DFT results

AlH3(N(CH3)3) adsorbed at the Al/Rh-terminated (110) face of RhAl
functional: rev-vdW-DF2
remark: this method missed its lab check on binding energies
G_ads (harmonic), 10 Pa, 200 °C: -1.87 eV
G_ads (harmonic), 10 Pa, 300 °C: -1.61 eV
G_ads (harmonic), 10 Pa, 400 °C: -1.35 eV

a-InGaZnO4 (cooling rate 3 K/ps), O atom (bonded to 3 Ga and 1 Zn; 2.46 Å from the defect) at an O vacancy holding one H (charge -1; as H on metal; the missing O was bonded to 1 Ga and 3 Zn; nearest metals Zn at 2.0 Å, Ga at 2.0 Å, In at 2.1 Å, Zn at 2.8 Å and Ga at 2.9 Å)
functional: LAK on r2SCAN geometries
remark: such values missed their lab check; a learned potential made the glass; metals trap two of the electrons, and in HSE06 such forms are almost never as stable as charge +1
¹⁷O quadrupole coupling C_Q (eQV_zz/h): -2.98 MHz

HfOsSi (P-62m, #189)
functional: r2SCAN + SOC
remark: not checked against measurements; the lattice has imaginary phonons at 295 K in one or more functionals
Fermi surface area (both spin channels included): 20.6 Å⁻²
v_F (Fermi-surface average): 5.37 ×10⁵ m/s
Fermi-level DOS per atom: 0.430 states/(eV atom)

gaseous CH2Ph, name: benzyl radical
functional: r2SCAN-D4//ωB97X-D3(BJ)
adiabatic IP: 7.35 eV